DFT results

* clean Ru(0001) surface, Cl atom (bonded to 3 Ru of the surface) of the adsorbed product of the step WCl5 → WCl4* + Cl*, coverage 0.99 × 10¹⁴ cm⁻²: PBEsol ΔSCF on r2SCAN+rVV10 geometries (remark: its lab check passed, but had no case like this; the product may have lower forms) core-level Cl 2p3/2 binding energy (from the Fermi level, calibrated to one measured line) 198.98 eV
* diamond cubic Si [Fd-3m], Au on Si's site next to interstitial F, charge 0, spin 1, about Cs symmetry, nucleus: Au with 5 Si at 2.41 to 2.96 Å and 1 F at 2.50 Å, part of the defect, 2.41 Å from the atom with the most spin: PBEsol on HSE06 geometries (remark: the ground state is unsure) net spin on the atom (in its Voronoi cell) 0.217 electrons
* O⁻ formation from gaseous SeO2(OH)2 by electron-induced ion-pair dissociation, leaving SeO(OH)2⁺: B2GP-PLYP-D3(BJ)//ωB97X-D3(BJ) (remark: not checked against measurements) thermochemical threshold energy at 0 K 11.66 eV
* clean Cu(111) surface, S atom (bonded to 2 O, and to Cu of the surface) of intact adsorbed SO2, coverage 1.14 × 10¹⁴ cm⁻²: RPBE ΔSCF on r2SCAN+rVV10 geometries core-level S 2p3/2 binding energy (from the Fermi level, calibrated to one measured line) 164.00 eV
* amorphous-phase InGaZnO4, Zn atom (bonded to 4 O; 3.98 Å from the defect) at an O vacancy holding two H (charge 0; as two H on metals; the missing O was bonded to 2 Ga and 1 Zn; nearest metals Ga at 1.7 Å, Ga at 1.9 Å, Zn at 2.0 Å, Zn at 3.8 Å and In at 3.9 Å): LAK on r2SCAN geometries (remark: such values missed their lab check; a learned potential made the glass) quadrupole coupling C_Q of ⁶⁷Zn -12.1 MHz
* TaPt3 [Pmmn, No. 59], r2SCAN-relaxed structure, a < c < b: HSE06 + Boltzmann transport with a constant mean free path (remark: not checked against measurements) transverse orbital magnetoresistance Δρ/ρ (averaged over three axes, with field times mean free path at 100 T nm) 1.2 %, transverse orbital magnetoresistance Δρ/ρ (averaged over three axes, with field times mean free path at 1000 T nm) 35 %, longitudinal orbital magnetoresistance Δρ/ρ (averaged over three axes, with field times mean free path at 100 T nm) 0.41 %, longitudinal orbital magnetoresistance Δρ/ρ (averaged over three axes, with field times mean free path at 1000 T nm) 9.9 %
* Mo(110)-(2×1) with 0.5 ML of O in threefold hollow sites, N atom (bonded to C and N, and to Mo of the surface) of intact adsorbed 1,2,4-triazole, coverage 0.89 × 10¹⁴ cm⁻²: r2SCAN+rVV10 bond length N-C 1.34 Å, bond length N-N 1.36 Å, bond length N-Mo (to the surface) 2.27 Å, height above the adsorbate-free surface's top heavy atom 1.1 Å
* gas-phase electron–HfH2F collision process yielding the HfH2⁺ fragment ion, a neutral F atom and 2 free electrons: CCSD(T)//ωB97X-D3(BJ) (remark: not checked against measurements; a structure keeps a stray imaginary mode) thermochemical threshold energy at 0 K 14.13 eV
* reaction RhO(cod)* → RhO* + cod* on Rh(111), cod: 1,5-cyclooctadiene: harmonic transition-state theory on r2SCAN+rVV10//rev-vdW-DF2 (remark: the same calculation in rev-vdW-DF2 missed its lab check on barriers; DFT didn't follow the whole path; the slab's lower magnetic state isn't used) log10 of the forward rate constant in s⁻¹ (200 °C) -5.5, log10 of the forward rate constant in s⁻¹ (300 °C) -2.3, log10 of the forward rate constant in s⁻¹ (400 °C) 0.0, log10 of the backward rate constant in s⁻¹ (300 °C, per site at unit coverages) 5.7
* wurtzite AlN [P63mc], P on Al's site, charge +2: DFT (PBEsol) on-site force constant of P (softest direction) 37.2 eV/Å², on-site force constant of P (intermediate direction) 38.7 eV/Å², on-site force constant of P (stiffest direction) 38.7 eV/Å²
* wurtzite zinc oxide [P6_3mc, No. 186], O-site P (PO), charge state -1, free-carrier scattering neglected, defect concentration 1 × 10²⁰ cm⁻³, T = 300 K, RTA: r2SCAN + T-matrix and Boltzmann transport (remark: this method missed its lab check on dopants that give free carriers; the defect's scattering is probably a little low; the change in the bonds probably reaches beyond the atoms calculated) phonon frequency (below which 50% of the heat is carried) 1.9 THz, phonon mean free path (below which 50% of the heat is carried) 100 nm
* polar orthorhombic (Pca21) ZrO2 with Sc on 6.25% of the cation sites and compensating vacancies on 1.56% of the O sites, -3% biaxially strained (001) film, disorder represented by a single Zr30Sc2O63 SQS, concerted polarization flip via Pbcm as the oxygens pass between cations from one side of their plane to the other: DFT-LDA (remark: not checked against measurements) switching barrier 99.9 meV per formula unit, energy of the reversed state relative to the start, with the dopants left in place 1.4 meV per formula unit, spontaneous polarization (half the charge switched along c) 66.6 μC/cm²
* NaCu4Sb2 [R-3m], r2SCAN structure: LAK + Boltzmann transport with a constant mean free path (remark: the same calculation in r2SCAN missed its lab check; the mean Hall coefficient's sign depends on the scattering that is assumed; so anisotropic that a polycrystal's value can lie far from the mean; numerically unsure, as it hardly conducts in one direction) apparent carrier density from the size of the mean Hall coefficient at 295 K 0.443 ×10²² cm⁻³
* amorphous InGaZnO_x (In/Ga/Zn molar ratio 1/1/4), Zn atom (bonded to 4 O; 3.91 Å from the defect) at an O vacancy (charge 0; the missing O was bonded to 1 In and 3 Zn; nearest metals Zn at 1.5 Å, Zn at 1.7 Å, Zn at 1.8 Å, In at 2.3 Å and Zn at 3.3 Å): HSE06 on r2SCAN geometries (remark: such values missed their lab check; a learned potential made the glass) quadrupole coupling C_Q of ⁶⁷Zn 13.1 MHz
* gaseous HfCp2(OtBu)2: PBE0-D3(BJ) dipole moment 0.29 D, HOMO energy -6.07 eV, calculated HOMO-LUMO gap 5.79 eV, zero-point energy 1101.0 kJ/mol, standard entropy at 298 K 687 J/(mol K), harmonic wavenumber of the strongest infrared band 1233 cm-1
* single Cr atom on freestanding monolayer 1H-WS2 with one W and its six coordinating S atoms removed: RPBE on r2SCAN+rVV10 geometries (remark: the same calculation in r2SCAN+rVV10 missed its lab check; the empty opening is metastable) binding energy (at its deepest site, against the free atom, positive if bound) 5.15 eV, energy relative to an adatom on the pristine sheet (at its deepest site) -4.61 eV
* substrate-free HfO2 film with a thickness of 8 cation layers, cut parallel to the (011) plane of the polar Pca21 crystal, polar axis [001], 37 Å² surface cell with 1 × (N substituted for O on the P+ surface, H⁺ adsorbed on the P− surface): r2SCAN+rVV10 (remark: not checked against measurements) mean cation Bader charge in cation layer 1 (counted from the polarization's positive face) 2.52 e, mean cation Bader charge in cation layer 2 (counted from the polarization's positive face) 2.61 e, mean cation Bader charge in cation layer 3 (counted from the polarization's positive face) 2.64 e, mean cation Bader charge in cation layer 4 (counted from the polarization's positive face) 2.65 e, mean cation Bader charge in cation layer 5 (counted from the polarization's positive face) 2.66 e, mean cation Bader charge in cation layer 6 (counted from the polarization's positive face) 2.66 e
* amorphous gallium-zinc oxide (1:1 Ga:Zn), O atom (bonded to 2 Ga and 1 Zn; 3.96 Å from the defect) at an O vacancy (charge 0; the missing O was bonded to 3 Ga; nearest metals Ga at 1.5 Å, Ga at 1.7 Å, Ga at 2.7 Å, Zn at 3.1 Å and Zn at 3.2 Å): r2SCAN meta-GGA (remark: not checked against measurements; a learned potential made the glass; with the core hole its sign may differ) initial-state O 1s binding-energy shift (relative to its element's mean in the defect-free film) -0.34 eV, initial-state O 1s binding-energy shift (relative to the same atom without the defect) -0.09 eV
* SiH3OH adspecies on the Si termination of Mo3Si(110): optB88-vdW//rev-vdW-DF2 (remark: the same calculation in rev-vdW-DF2 missed its lab check) adsorption energy (negative if bound) -1.44 eV, formation energy (against H2O(g), SiH4(g) and H2(g)) -2.12 eV
* N-MoO2Br* on amorphous Si3N4 (4.3 NH2 nm⁻², 4.3 NH nm⁻²) formed from MoO2Br2 and N-H* by HBr elimination, reaction MoO2Br* + H2 → MoHOBr(OH)*, A = 1.16 nm² per cell: optB88-vdW//r2SCAN+rVV10 (remark: not checked against measurements; its edge-sharing tetrahedra may be unusually reactive; one patch of a glass that a learned potential made; the precursor's own reaction is doubtful; the slab has a lower form) reaction energy (from the separated reactants to the adsorbed products) 0.70 eV
* SiN(CH3)2(ads) + H(ads) → HN(CH3)2(ads) + Si(ads) on Co/Si-terminated CoSi(100): r2SCAN+rVV10//rev-vdW-DF2 (remark: the same calculation in rev-vdW-DF2 missed its lab check; the saddle is only one stage's, and another may be higher; DFT didn't follow the whole path; the slab's lower magnetic state isn't used) activation barrier from the separately adsorbed reactants 0.84 eV
* clean Ru(0001) vs. amorphous SiO2 with 4.1 OH/nm², initial uptake of RuO4 after the inhibitor benzotriazole (100 Pa; a layer with a one-molecule gap in each cell wherever it stays), precursor pressure at the surface 10 Pa: transition-state theory on optB88-vdW//r2SCAN+rVV10 (no better than guessing on published processes) (remark: r2SCAN+rVV10 missed its lab check on sticking probabilities; first steps on ideal surfaces, not a film's selectivity; one patch of a glass that a learned potential made; the limits are for a further step that takes 1 s or no time; the slab has a lower form; this approach missed its lab check on selectivity; uptake on Ru(0001) may be too high; uptake on SiO2 is rough) lower limit of log10 of the uptake rate on Ru(0001) over that on SiO2 (150 °C) 10.1, lower limit of log10 of the uptake rate on Ru(0001) over that on SiO2 (250 °C) 6.3, lower limit of log10 of the uptake rate on Ru(0001) over that on SiO2 (350 °C) 5.8, upper limit of log10 of the uptake rate on Ru(0001) over that on SiO2 (150 °C) 22.2, upper limit of log10 of the uptake rate on Ru(0001) over that on SiO2 (250 °C) 10.5, upper limit of log10 of the uptake rate on Ru(0001) over that on SiO2 (350 °C) 11.4
* CH3N(ads) → CH2N(ads) + H(ads) on NiAl(110) with mixed Al/Ni termination: rev-vdW-DF2 (remark: not checked against measurements) reaction energy (each species adsorbed separately) 0.36 eV
* gaseous BHCl, name: chlorohydridoboron: ωB97M-V//ωB97X-D3(BJ) B 2p share of the orbital emptied by vertical ionization 49 %, B 2s share of the orbital emptied by vertical ionization 20 %, Cl 3p share of the orbital emptied by vertical ionization 17 %, H 1s share of the orbital emptied by vertical ionization 4 %, share of the orbital emptied by vertical ionization that lies outside the free atoms' occupied shells 10 %, root-mean-square radius of the orbital emptied by vertical ionization 1.5 Å
* formation of surface-bound C6H6 and H from adsorbed cyclo[CH2CHCHCHCHCH] on Co(0001): optB88-vdW//rev-vdW-DF2 (remark: not checked against measurements) reaction energy (each species adsorbed separately) -0.56 eV
* gadolinium-doped tetragonal Hf0.5Zr0.5O2 (space group P42/nmc) with Gd on 12.5% of its cation sites and compensating vacancies on 3.12% of its O sites, lattice-matched to the polar phase's (111) plane under 0% biaxial strain, own minimum-energy orientation, cation disorder from a single Hf14Zr14Gd4O62 SQS: r2SCAN meta-GGA (remark: not checked against measurements; the tetragonal cell is distorted, and is tetragonal only on average; nearer to cubic than to tetragonal) mean optical permittivity 4.80
* the gas-phase reaction BMe2(nPr) → BMe2 + nPr: r2SCAN-D4//PBE0-D3(BJ) (remark: not checked against measurements) bond dissociation enthalpy at 298 K 383.8 kJ/mol
* dissociative electron capture by gaseous ZrF(NH2) to give Zr(NH2)⁻ and atomic fluorine: B2GP-PLYP-D3(BJ)//ωB97X-D3(BJ) (remark: not checked against measurements; a ground state's spin is unsure; spin-contaminated) thermochemical threshold energy at 0 K 6.28 eV
* niobium [Im-3m, No. 229], unsupported Ø 1.09 nm nanowire with [110] axial orientation, made, resolved by projection on spheres around the atoms, axial current, 300 K, 24 atoms in the 1D unit cell: r2SCAN meta-GGA (remark: magnetic here, unlike the bulk, perhaps spuriously; functionals differ widely on its moments; the k-mesh may miscount a channel) share of the ballistic conductance (on the undercoordinated atoms) 81.0 %
* polar orthorhombic (Pca21) HfO2 with Mg on 3.12% of the cation sites and compensating vacancies on 1.56% of the O sites, coherently strained (111) film, -3% biaxial, disorder represented by one Hf31MgO63 quasirandom cell, single ferroelectric domain, 1-axis long, 3-axis parallel to the fluorite-referenced polarization: DFT-LDA (remark: not checked against measurements) piezoelectric constant e33 -2.12 C/m², piezoelectric constant e31 -0.82 C/m², piezoelectric constant e32 -1.56 C/m², piezoelectric constant e15 -0.07 C/m², piezoelectric constant e24 0.76 C/m²
* layered hexagonal (held flat) Al0.83Sc0.17N with Lu on 8.33% of the cation sites, stress-free, one quasi-random Al36Sc8Lu4N48 cell: DFT-LDA (remark: not checked against measurements) energy relative to the wurtzite phase 93.0 meV per formula unit
* polar orthorhombic (Pca21) HfO2 with Lu on 18.8% of the cation sites and compensating vacancies on 4.69% of the O sites, stress-free, one quasi-random Hf26Lu6O61 cell: DFT (PBEsol) (remark: not checked against measurements; the polar phase is strongly distorted; a more distorted form of the stress-free polar phase is lower) mean optical permittivity 4.93